When perovskite SrTiO3 with 1 Ca substituting for Ti and 1 O vacancy per 8 formula units (zero-stress geometry in P1, lowest-energy atomic arrangement found, axes chosen so that apc ≤ bpc ≤ cpc) is calculated with LDA (remark: the same calculation in PBEsol on the r2SCAN+rVV10 structure missed its lab check), the aa component of the electronic dielectric tensor is 5.49, the ε^∞_bb is 5.56 and the ε^∞_cc is 5.54.
When a rearranged form of bare monoclinic HfO2(001), after replacing 2.8 O per nm² by S (1.05 nm² cell) is calculated with HSE06//r²SCAN+rVV10, the valence band maximum of the slab's upper half relative to vacuum is -7.62 eV and the LUMO level of the upper half of the slab relative to vacuum is -3.49 eV.
When P21/c Hf0.5Zr0.5O2 with 3.12% of the cations replaced by Sr, charge-balanced by O vacancies at 1.56% site concentration (coherent with the (111) plane of the polar phase at 0% biaxial strain, in its own most stable orientation, one SQS supercell (Zr16Hf15SrO63)) is calculated with r²SCAN+rVV10 (remark: the monoclinic phase is strongly distorted), the mean Born charge of strontium is 2.66 e, the mean Born charge of hafnium is 5.21 e, the mean Born charge of zirconium is 5.28 e and the mean Born charge of oxygen is -2.62 e.
When a Ga atom (neighbours O at 1.86, 1.89, 1.89, 1.98 and 2.18 Å; nearest metal Zn at 2.91 Å; 4.01 Å from the defect) at interstitial H (charge 0; as H on metal; nearest metals Zn at 1.7 Å, Ga at 2.4 Å, In at 2.7 Å, Zn at 2.8 Å and Ga at 2.9 Å) in amorphous form of InGaZnO4 is calculated with LAK on r²SCAN geometries (remark: a learned potential made the glass; the structure isn't a minimum in HSE06; this form is never the stable one in HSE06), the s-orbital spin population in the atom's PAW sphere is -0.002 electrons, the np↑ − np↓ within the atomic PAW sphere is 0.000 electrons and the spin-up minus spin-down d occupation in the atom's PAW sphere is 0.001 electrons.
We ran CCSD(T)//ωB97X-D3(BJ) on the gas-phase dissociative ionization e⁻ + toluene → CH2Ph + H⁺ + 2 e⁻ and found that its thermochemical threshold at 0 K is 17.45 eV.
We ran r²SCAN on InAs (F-43m) with Zn replacing 3.12% of the In atoms (5.6×10²⁰ cm⁻³) (periodically arranged neutral impurities, cell dimensions from r2SCAN+rVV10 for the undoped crystal, no spin-orbit interaction) (remark: the same calculation in HSE06 missed its lab check) and found that its calculated bandgap shift upon doping, measured between the host-like band edges is 0.005 eV.
When the etch step (*Ge)3GeF + HF(g) + HF(g) → (*Ge)2GeF2 + *GeH + HF(g) (HF breaking the Ge-Ge back bond, with a second HF as the proton's relay) on Ge(111), with one H on each top Ge atom (1.25 nm² cell) is calculated with r²SCAN+rVV10 (remark: this method missed its lab check on barriers), the ΔE‡ relative to the adsorbed reactants is 2.17 eV, the ΔE‡ measured from the separated reactants is 1.23 eV and the ΔE‡_rev (adsorbed products → TS) is 1.41 eV.
We ran ωB97M-V without VV10//ωB97X-D3(BJ) on gaseous TaF5(AsH3) (name: (arsine)pentafluorotantalum) and found that its μ_tot is 4.19 D.